Calculated properties

the reaction Ru(dmbd)(CO)3* → Ru(CO)3* + dmbd* on Ru(0001) precovered with 10.1 H per nm² (1.59 nm² cell, dmbd: 2,3-dimethylbutadiene) was studied in harmonic transition-state theory on r²SCAN+rVV10//rev-vdW-DF2 (remark: the same calculation in rev-vdW-DF2 missed its lab check on clean surfaces' barriers; the search may have missed a lower arrangement of the layer; a lower path may have been missed; only an estimate, as no saddle converged; may be too fast, as any rise to the separated fragments isn't counted), where its log10 of the forward rate constant in s⁻¹ at 200 °C equals 3.5, its log10 of the forward rate constant in s⁻¹ at 300 °C equals 5.5, its log10 of the forward rate constant in s⁻¹ at 400 °C equals 6.8 and its log10(s_r) at 300 °C, with s_r the reactive sticking coefficient without blocking by the layer equals 0.0.
the reaction Mo((CH3)3CN)2(N(CH3)2)2* + O* → Mo((CH3)3CN)2(CH3NCH2)(N(CH3)2)* + OH* on Mo(110) precovered with 4.6 O per nm² (1.75 nm² cell) was studied in harmonic transition-state theory on r²SCAN+rVV10//rev-vdW-DF2 (remark: the same calculation in rev-vdW-DF2 missed its lab check on clean surfaces' barriers; may be too fast, as any rise to the separated fragments isn't counted), where its log10 k_fwd (s⁻¹ per site, unit coverages) at 200 °C equals -3.6, its log10 k_fwd (s⁻¹ per site, unit coverages) at 300 °C equals -0.8 and its log10 k_fwd (s⁻¹ per site, unit coverages) at 400 °C equals 1.1.